Calculated properties

Ge₂Mo₃SiTi₃ (P6̄2m)
functional: r²SCAN
Drude plasma energy: 3.1 eV
⟨v_F²⟩^(1/2): 0.26 ×10⁶ m/s
N_↑(EF) + N_↓(EF): 0.84 per eV per atom
electron-phonon interaction constant λel-ph: 1.10
transport electron-phonon coupling constant: 1.04
energy below which phonons contribute 50% of the transport coupling constant λtr: 20 meV